Computed values

CCSD(T)//ωB97X-D3(BJ) predicts that the gas-phase ion-pair formation e⁻ + Me2C=CH2 → CH3C(CH2)2⁺ + H⁻ + e⁻ (parent molecule: isobutene) (remark: not checked against measurements) has a 0 K thermochemical threshold energy of 10.92 eV. ωB97M-V//ωB97X-D3(BJ) gives dissociative ionization of gaseous Ru(CO)3(N2) by electron impact to give Ru(CO)2(N2) + CO⁺ + 2 e⁻ (remark: not checked against measurements) a 0 K thermochemical threshold energy of 15.77 eV.